Ba2Ga2Al2Se7S (space group Cm, #8) by DFT (PBEsol) -> B0 31 GPa
monoclinic sodium hexafluoroaluminate, Al-site Pb, on 1 of 4 sublattice sites by hybrid DFT (HSE06) -> cell parameter a 5.472 Å, length of lattice vector b 5.727 Å, lattice parameter c 9.703 Å, average distance from the dopant site to its 6 nearest neighbors 2.204 Å, relative change in volume per atom 6.551 %